DFT results

RhCl(PF3)2* on C2H5-precovered Rh(111), 5.1 C2H5 nm⁻², A = 1.57 nm² by r2SCAN+rVV10//rev-vdW-DF2 (remark: the same calculation in rev-vdW-DF2 missed its lab check on clean surfaces; it may split as it lands; the slab's lower magnetic state isn't used) -> adsorption energy penalty vs. the clean surface (positive = weaker binding) 1.63 eV